According to PET-MAD-S 1.6 (machine-learned potential), CuAgZn$_4$In$_2$Se$_8$ (No. 38) has a formation energy of -0.69 eV/atom. According to vdW-DF2, VSn2PtS8 (P2) has a net magnetic moment of 0.10 μB/atom. According to DFT-r2SCAN, B2 caesium chloride has a computed band gap of 5.91 eV. In experiments on it, the band gap is 8.1 eV. At the HSEsol level, the (100) surface of ordered Zr$_{0.5}$Ti$_{0.5}$O$_2$ (No. 119) (7.8 Å film) shows an electron affinity of 3.32 eV.